DFT results

crystal & space group & theory & remark & result \\
\hline
Ra$_{4}$SrTe$_{5}$ & #166 & HSE & - & computed energy band gap 2.5 eV \\
C$_{10}$H$_{4}$N$_{2}$S$_{2}$ & #2 & LDA & doubtful & harmonic average of the effective mass of holes over crystal directions 2.186 m₀ \\